According to BLYP, Sc6Ga2O in Fm-3m (remark: doubtful: it includes the strain energy of another functional's geometry) has a formation energy of -1.00 eV per atom. According to r2SCAN+rVV10, KHg2InSe4 in I222 has a formation energy of -0.66 eV per atom. At the DFT-r2SCAN level, trigonal DyMn₂O₆ in #162 (remark: not the ground state) shows a formation energy of -2.41 eV per atom. At the DFT-PBEsol level, hexagonal Au₂B in #194 shows a formation energy of 0.45 eV per atom.